Simulation summary

GW (G₀W₀@PBEsol) predicts that ordered Sc$_{0.25}$Ga$_{0.25}$Al$_{0.5}$N [P3m1, trigonal] has a calculated band gap of 4.43 eV. HSE06 predicts that CaSrFeBiO6 [F-43m] (at 4 GPa) has a calculated band gap of 0.00 eV. r2SCAN+rVV10 gives TiPbS$_{2}$Se$_{2}$ [P3m1, trigonal] a calculated band gap of 0.00 eV. PBE predicts that TaO$_{2}$F [P4/mmm, tetragonal] (-2.4% axial strain in the [001] direction) (remark: without LO-TO splitting) has a top zone-centre optical mode of 554 cm⁻¹.